1. S1 Te1 W1 (space group R3m): PBE0@PBE theoretical smallest direct gap 2.835 eV
2. RbPbI2Br (space group P4/mmm): rVV10 theoretical smallest direct gap 1.460 eV
3. O6 Sr2 Ti1 Zr1 (space group I4/m), P = 6 GPa: optB88-vdW theoretical smallest direct gap 2.911 eV
4. Se1 Zn1 (space group F-43m), in the ZnS lattice: GW (G₀W₀@LDA) theoretical smallest direct gap 2.627 eV [measured: unstrained Se1 Zn1 (F-43m): band gap = 2.58 eV (298 K, direct)]